Q: What does PBEsol + Boltzmann transport with a constant mean free path give for CaPt₂Ge₂ (space group P4/nmm, #129) (structure optimized with r2SCAN) (remark: not checked against measurements)?
A: The orbital MR (B ⊥ I, Bλ = 100 T nm, three-axis average) is 2.9 %, the orbital MR (B ⊥ I, Bλ = 1000 T nm, three-axis average) is 83 %, the longitudinal Lorentz-force magnetoresistance Δρ/ρ0 (three-axis mean, B × mean free path = 100 T nm) is 1.1 % and the longitudinal Lorentz-force magnetoresistance Δρ/ρ0 (three-axis mean, B × mean free path = 1000 T nm) is 23 %.

Q: What does LAK on r2SCAN geometries give for an O atom (bonded to 2 In and 1 Ga; 3.82 Å from the defect) at interstitial H (charge -1; as a hydroxyl; nearest metals In at 2.6 Å, Ga at 2.6 Å, In at 2.6 Å, Ga at 2.9 Å and Ga at 3.3 Å) in amorphous In-Ga-Zn oxide (In:Ga:Zn = 1:2:1) (remark: such values missed their lab check; a learned potential made the glass; metals trap two of the electrons, and in HSE06 such forms are almost never as stable as charge +1; includes a lasting rearrangement of the glass)?
A: The ¹⁷O NMR quadrupolar coupling parameter C_Q is 4.51 MHz.

Task: estimate the optB86b-vdW on r2SCAN geometries result for a substitutional Ni impurity at the N site in titanium(III) nitride (TiN) (space group Fm3̄m, #225) (element-rich limits at μi = μi(pure element) or where a vacancy formation energy reaches zero, other compounds neglected) (remark: not checked against measurements).
Answer: solution energy of Ni under Ti-rich conditions, relative to bulk Ni 2.39 eV and solution energy of Ni under N-rich conditions, relative to bulk Ni 4.91 eV

Q: What does CCSD(T)//ωB97X-D3(BJ) give for the dissociative attachment of a free electron to CF₂BrI (gas phase, products CF₂Br⁻ and I) (remark: not checked against measurements)?
A: The 0 K thermochemical limit for the reaction is -0.26 eV.

Q: What does harmonic transition-state theory on optB88-vdW//rev-vdW-DF2 give for NH₂N(ads) → NH₂(ads) + N(ads) on the Ru(0001) surface (remark: the same calculation in rev-vdW-DF2 missed its lab check on barriers)?
A: The log10 kf(200 °C) in s⁻¹ is 9.0, the log10 kf(300 °C) in s⁻¹ is 9.8, the log10 kf(400 °C) in s⁻¹ is 10.3 and the common logarithm of the rate constant of the back reaction in s⁻¹ per site, at 300 °C and unit coverages is -4.9.

Q: What does r2SCAN-D4/SMD//B3LYP-D4 give for the aqueous cleavage of the Hf-N bond of Hf(OH)3-NHHf(OH)3 (a cluster model of the oxidised surface of a nitride of Hf) by H2O2 (keeping its O-O bond) (3 further explicit waters, etchant at 1 mol/L, a path on which the metal first binds the new group) (remark: this method missed its lab check; the change with temperature is unreliable; the metal has fewer neighbors than in many solids, so may react far more easily than its film; the metal may hold too few waters; ωB97M-V's barriers on metals are below measured ones; forms with a further bridge, which can be much lower, were left out)?
A: The log10 of the reaction rate per bond in 1/s from the Eyring equation at 80 °C with 1 M etchant is 3.8.

Task: estimate the r2SCAN-D4//ωB97X-D3(BJ) result for the SiH₃ + Br channel of gas-phase SiH₃Br dissociation (remark: not checked against measurements).
Answer: bond dissociation energy at 0 K 3.84 eV

Q: What does r2SCAN meta-GGA give for an O atom (bonded to 1 In and 2 Ga; 2.99 Å from the defect) at an O vacancy (charge 0; the missing O was bonded to 1 In, 2 Ga and 1 Zn; nearest metals In at 1.2 Å, Ga at 1.7 Å, Ga at 2.3 Å, Zn at 2.6 Å and In at 3.6 Å) in InGaZnO₄ (amorphous, quench rate = 270 K/ps) (remark: not checked against measurements; a learned potential made the glass; with the core hole its sign may differ)?
A: The initial-state O 1s core-level shift (CLS) from the mean O binding energy in the defect-free film is -0.36 eV and the O 1s binding energy shift in the initial-state approximation, relative to the same atom without the defect is 0.09 eV.

Task: estimate the RPBE//r2SCAN+rVV10 result for the reaction O-H* + Hf(NMe2)4 → O-Hf(NMe2)3* + HNMe2 (Hf(NMe2)4 = tetrakis(dimethylamido)hafnium) on OH-terminated disordered RuO₂ layer on Ru(0001) at 3.8 OH/nm², modelling native ruthenium oxide (supercell area of 1.57 nm²) (remark: r2SCAN+rVV10 missed its lab check on barriers; its electronic state is in doubt; one patch of a glass that a learned potential made).
Answer: ΔETS (vs. separated reactants) -0.44 eV

Q: What does LC-ωPBE-D3(BJ)/SMD//B3LYP-D4 give for the aqueous oxidation of the Si-Si bond of SiH2(OH)-SiH2F (a cluster model of silicon) by HO2⁻ (3 further explicit waters, etchant at 1 mol/L, multistep oxidation) (remark: this method missed its lab check)?
A: The relative Gibbs energy of the pre-reactive complex (25 °C, separated reactants as zero) is -17.6 kJ mol⁻¹, the ΔG_TS1 vs. isolated reactants (Si–O bond making plus 2 H transfers, T = 25 °C) is -1.7 kJ mol⁻¹, the ΔG(INT) vs. separated reactants (bond intact, 25 °C) is -34.2 kJ mol⁻¹, the ΔG(isolated reactants → TS2) at 25 °C (Si-O formation, Si-Si and O-O cleavage and 3 H transfers in TS2) is 10.1 kJ mol⁻¹ and the free energy of the product complex with respect to the isolated reactants at 25 °C is -586.9 kJ mol⁻¹.

Q: What does r2SCAN+rVV10 give for the reaction MoF6 → MoF5* + F* at a full inhibitor layer of ethanol (bound by EtOH + OH* → C2H5O* + H2O; 3.4 per nm²), less one molecule per cell, on a-SiO₂ with a surface OH coverage of 4.1 per nm² (supercell area of 1.45 nm²) (remark: not checked against measurements; a product has no bond to the surface, and might desorb; one patch of a glass that a learned potential made; the slab has a lower form)?
A: The ΔE_rxn (separated reactants → adsorbed products) is -0.89 eV.

Task: estimate the CCSD(T)//ωB97X-D3(BJ) result for gaseous AlMe(AsH3) (name: (arsine)(methyl)aluminium) (remark: not checked against measurements; more diffuse functions might bind the anion more; the ion is at best metastable).
Answer: EA (adiabatic) 0.10 eV and VDE (anion) 0.32 eV